DFT results

Formula	Space group	Functional	Remark	Result	measured
YScF6	Fm-3m	RS-DDH	-	calculated band-gap energy 12.4 eV	-
wurtzite manganous oxide	P63mc	HSE06	not the ground state	maximum atom-resolved spin moment 4.315 μB	MnO (Fm-3m): ordered moment 4.79 μB (for Mn)
V3W5	P4/mmm	r2SCAN	-	V/N 15 Å³ per atom	-
NaMgAsO4	I-4	PET-OMat-S+D3(BJ) (machine-learned potential)	without LO-TO splitting	ω_max(Γ) 813 cm⁻¹	-